Computed values

monoclinic Au2Ca5 [C2/c], (001) surface, 11.4 Å slab / DFT-HSE06 / density of states within about 0.2 eV of the Fermi level 0.624 states/eV per atom
tetragonal Zn4CoHf5 [P4/mmm], (110) surface, 4.6 Å slab / v2-sregTM / density of states within about 0.2 eV of the Fermi level 1.070 states/eV per atom
hexagonal SnIrLu [P-62m] / optB88-vdW / density of states within about 0.2 eV of the Fermi level 0.557 states/eV per atom
orthorhombic PtHfSi2 [Pmn21], (010) surface, 5.7 Å slab / DFT-PBEsol (remark: doubtful) / density of states within about 0.2 eV of the Fermi level 0.429 states/eV per atom
trigonal Al4CuAg [P3m1], (11-20) surface, 4.2 Å slab / DFT-HSE06 (remark: doubtful: the cells may differ in a second way, such as a distortion that only some of them made, so their differences needn't come from the stated change) / density of states within about 0.2 eV of the Fermi level 0.397 states/eV per atom
trigonal NbLi2F6 [P-31m], (11-20) surface, 9.9 Å slab / DFT-HSE06 / density of states within about 0.2 eV of the Fermi level 0.553 states/eV per atom
YAuCuSi2 [I-4m2], (100) surface, 12.1 Å film / HSEsol (remark: doubtful) / density of states within about 0.2 eV of the Fermi level 0.227 states/eV per atom
AgAuCuSn [P3m1] / rev-vdW-DF2 / density of states within about 0.2 eV of the Fermi level 0.379 states/eV per atom / mean Fermi velocity 9.285 10⁵ m/s
monoclinic Ag3PtMg2O6 [C2/m], (010) surface, 13.8 Å slab / DFT-HSE06 / density of states within about 0.2 eV of the Fermi level 0.379 states/eV per atom
InZr2N, (11-20)-cut slab, thickness ≈ 10 Å, indices referred to the ordered cell / DFT-r2SCAN / density of states within about 0.2 eV of the Fermi level 0.427 states/eV per atom
tetragonal FeLaSi3 [I4mm] / DFT-HSE06 / density of states within about 0.2 eV of the Fermi level 0.329 states/eV per atom
tetragonal PtIr2Ti3 [P4/mmm], (101) surface, 11.1 Å slab / DFT-r2SCAN / density of states within about 0.2 eV of the Fermi level 0.773 states/eV per atom